Computed values

Within r2SCAN+rVV10, rock-salt MgO (stress-free, space group Fm-3m) (remark: not checked against measurements) is found to have a shortest pseudocubic lattice constant of 4.187 Å, a middle pseudocubic lattice constant of 4.187 Å, a longest pseudocubic lattice constant of 4.187 Å, a cell volume per formula unit of 18.35 Å³ and a maximum displacement d_max from ideal sites of 0.00 Å.